Computed values

[optB88-vdW//rev-vdW-DF2] BH2I* → BH2* + I* on Mo(321) (remark: the same calculation in rev-vdW-DF2 missed its lab check; no saddle was found on the path): proposed-path barrier height above the adsorbed initial state = 0.00 eV, highest energy on the proposed pathway, relative to the vapor-phase reactant = -3.18 eV
[r2SCAN+rVV10//rev-vdW-DF2] reaction Ru(dmbd)(CO)* → Ru(CO)* + dmbd* on Ru(10-11), dmbd: 2,3-dimethylbutadiene (remark: the same calculation in rev-vdW-DF2 missed its lab check; close to its periodic image, so may depend on the cell's size; a much lower path may exist; no saddle, and the path may rise further): proposed-path barrier height above the adsorbed initial state = 1.15 eV